First-principles data

Within PBE, Ti on 2-plane BeTe on GaP(110) is found to have an electron barrier Φ_e of 1.50 eV, a log10 of the midgap density of states of 13.39 per eV and cm², an ideal work of separation of 0.607 J/m² and a S parameter for Fermi-level pinning of 0.31. Within PBE, Y3Si5 on Si, 1/3 Al in plane 2, doped to 1 × 10²⁰ cm⁻³ is found to have an electron barrier Φ_e of 0.461 eV, an ideal work of separation of 2.68 J/m², a depth of the Fermi energy within the bands of the slab itself of 0.00 eV and a log₁₀ ρ_c (p-type) of -8.59 Ω cm². the Zr3Si5/Si interface with 1/3 ML Al in plane 2 and a doping concentration of 3 × 10²⁰ cm⁻³ was studied in PBEsol interface lineup with HSE06 bulk band edges including spin-orbit coupling, where its electron barrier Φ_e equals 0.438 eV. Within LDA, Ag/BeTe(3 ML)/GaP(110) is found to have an electron barrier Φ_e of 1.61 eV, a log10 of the midgap density of states of 13.21 per eV and cm² and an ideal work of separation of 1.32 J/m². Ti on 3-plane MgS on InP(110) was studied in LDA, where its electron barrier Φ_e equals 0.637 eV and its ideal work of separation equals 1.41 J/m². Ag/BeTe(3 ML)/GaAs(110) was studied in r²SCAN, where its electron barrier Φ_e equals 0.868 eV. Ti/ZnS(3 ML)/GaP(110) was studied in PBE, where its electron barrier Φ_e equals 1.56 eV, its log10 of the midgap density of states equals 13.00 per eV and cm², its ideal work of separation equals 0.946 J/m² and its S parameter for Fermi-level pinning equals 0.20. Within PBE, the Ca contact on Si(110) with 3 monolayers of BeTe in between is found to have an electron barrier Φ_e of 0.489 eV, a log10 of the midgap density of states of 13.11 per eV and cm² and an ideal work of separation of 1.15 J/m². Within LDA, the type-B CoSi2/Si interface with 2/3 ML As in plane 2 and a doping concentration of 3 × 10²⁰ cm⁻³ is found to have an electron barrier Φ_e of -0.118 eV, an ideal work of separation of 2.74 J/m², a depth of the Fermi energy within the bands of the slab itself of 0.12 eV and a log10 of the n-type specific contact resistivity of -9.47 Ω cm². type-A epitaxial PtSi2 on 2.5 × 10²⁰ cm⁻³ doped Si was studied in LDA, where its electron barrier Φ_e equals 0.385 eV, its ideal work of separation equals 2.45 J/m², its depth of the Fermi energy within the bands of the slab itself equals 0.00 eV, its log10 of the n-type specific contact resistivity equals -8.90 Ω cm² and its log₁₀ ρ_c (p-type) equals -9.01 Ω cm². the Al contact on Si(110) with 2 monolayers of AlP in between was studied in LDA, where its electron barrier Φ_e equals 1.18 eV, its log10 of the midgap density of states equals 13.42 per eV and cm² and its ideal work of separation equals 2.09 J/m². Within PBE, Au/ZnS(3 ML)/GaP(110) is found to have an electron barrier Φ_e of 1.76 eV, a log10 of the midgap density of states of 12.88 per eV and cm² and an ideal work of separation of 0.899 J/m². the type-A NiSi2/Si interface with 1/3 ML of P in plane 2 and a doping concentration of 3 × 10²⁰ cm⁻³ was studied in LDA, where its electron barrier Φ_e equals -0.110 eV, its ideal work of separation equals 2.52 J/m², its depth of the Fermi energy within the bands of the slab itself equals 0.11 eV and its log₁₀ ρ_c (p-type) equals -8.38 Ω cm². Ir/MgSe(3 ML)/InP(110) was studied in PBE, where its electron barrier Φ_e equals 0.597 eV, its log10 of the midgap density of states equals 12.25 per eV and cm² and its ideal work of separation equals 0.940 J/m². Ca/MgS(1 ML)/GaP(110) was studied in LDA, where its electron barrier Φ_e equals 1.43 eV, its log10 of the midgap density of states equals 13.79 per eV and cm², its ideal work of separation equals 1.71 J/m² and its S parameter for Fermi-level pinning equals 0.33. Within LDA, (110)-oriented GaP covered with 3-plane Si, then H, then Au is found to have an electron barrier Φ_e of 1.68 eV, a log10 of the midgap density of states of 13.22 per eV and cm², an ideal work of separation of 0.982 J/m² and a S parameter for Fermi-level pinning of 0.13.